First-principles data

Within r2SCAN on r2SCAN+rVV10 geometries, a Cl atom (in AlCl2; bonded to Al, and to W of the surface) of the adsorbed product of the step AlCl3 → AlCl2* + Cl* on bare W(110) (coverage 0.88 per nm²) (remark: the product may have lower forms) is found to have a Bader charge of Cl (ground state) of -0.75 e, a Bader charge of Cl (with the core hole, counting its charge) of -0.12 e and an adsorbate's gain of Bader electrons with the core hole (which overstates the charge transfer) of 0.65.